Computed values

Formula & Symmetry & System & Theory & Remark & Lowest optical phonon frequency at Γ (imaginary shown as negative) [cm⁻¹] \\
\hline
potassium tantalum bismuth oxide (K$_{2}$TaBiO$_{6}$) & #225 & keeping the K$_{2}$TaNbO$_{6}$ lattice & r2SCAN meta-GGA & doubtful: two programs disagree under PBEsol & 49.98 \\